Computed values

| compound | space group | system | theory | result |
|---|---|---|---|---|
| monoclinic ZrSiC<sub>2</sub> | Cm, #8 | - | DFT-PBE | reciprocal of the direction-averaged inverse hole effective mass 1.626 m0 |
| monoclinic Mo<sub>3</sub>WTa<sub>4</sub>N<sub>8</sub> | C2/m, #12 | under biaxial strain of +0.75% in the (010) plane | DFT-r2SCAN | lattice constant a 11.66 Å; b-axis length 5.803 Å; lattice parameter c 4.969 Å; mass per unit volume 12.91 g/cm^3; average nearest-neighbor distance ⟨d<sub>NN</sub>⟩ 2.201 Å; shortest Mo–X distance (X in the first shell) 2.211 Å |